DFT results

Compound  Method  Remark  0 K thermochemical threshold energy [eV]
the gas-phase ion-pair formation e⁻ + VO(OH) → VO⁺ + OH⁻ + e⁻  CCSD(T)//ωB97X-D3(BJ)  not checked against measurements; some of this molecule's thresholds have a large triples correction  10.05
gas-phase dissociative electron attachment e⁻ + InCl(NMe2) → In(NMe2)⁻ + Cl  r²SCAN-D4//ωB97X-D3(BJ)  not checked against measurements  2.34